Calculated properties

## C26H30Cl2F2N4O2Pd (P-1)
r2SCAN+rVV10 results
electrons per atom (filled shells, C 2p): 2.7
band centre from the valence band top (filled shells, C 2p): -4.93 eV
electrons per atom (filled shells, O 2p): 4.6
band centre from the valence band top (filled shells, O 2p): -3.30 eV
electrons per atom (filled shells, Cl 3p): 5.5
band centre from the valence band top (filled shells, Cl 3p): -1.67 eV

## NdMgGa (P-62m)
r2SCAN results
electrons per atom (filled shells, Nd 5d): 2.3
band centre from the Fermi level (filled shells, Nd 5d): -1.76 eV
electrons per atom (filled shells, Ga 4s): 1.3
band centre from the Fermi level (filled shells, Ga 4s): -6.27 eV
electrons per atom (filled shells, Ga 4p): 2.9
band centre from the Fermi level (filled shells, Ga 4p): -1.70 eV